{"formula": "Mg6ZnVO8", "sg": "P4/mmm, #123", "xc": "r2SCAN+U and HSE06", "low-frequency dielectric constant": 11}
{"formula": "Hg2ZnSe3", "sg": "Cc, #9", "xc": "r2SCAN + SOC", "remark": "The undoped crystal's own electrons and holes change the coefficient by 10 μV/K or more up to 10¹⁹ per cm³ at 300 K, up to 10²⁰ at 600 K and up to 10²⁰ at 900 K, and the second set's often at heavier doping and lower temperature too. Those values, of which some even have their sign reversed, hang on the gap, and on giving electrons and holes the same relaxation time. r2SCAN usually makes a gap too narrow. HSE06 gives these bands a gap of 0.47 eV", "undoped Seebeck coefficient along the best-conducting direction at 300 K [μV K⁻¹]": -71, "undoped Seebeck coefficient along the best-conducting direction at 600 K [μV K⁻¹]": -70, "undoped Seebeck coefficient along the best-conducting direction at 900 K [μV K⁻¹]": -67, "intrinsic thermopower along the second most conductive direction at 300 K [μV K⁻¹]": -72, "intrinsic thermopower along the second most conductive direction at 600 K [μV K⁻¹]": -81, "intrinsic thermopower along the second most conductive direction at 900 K [μV K⁻¹]": -79}
{"formula": "La3TiAs5", "sg": "P63/mcm, #193", "xc": "r²SCAN", "remark": "has imaginary modes", "most negative phonon frequency [1/cm]": -66, "maximum phonon wavenumber [1/cm]": 292}
{"formula": "Ga2AlN3", "sg": "Imm2, #44", "case": "T/K = 600", "xc": "r²SCAN", "third-order force as a percentage of the second-order force for classical thermal displacements": 19, "percentage contribution of four-phonon processes to the scattering of heat-carrying phonons": 6, "coherences' conductivity κC as a percentage of total lattice thermal conductivity": 0.00}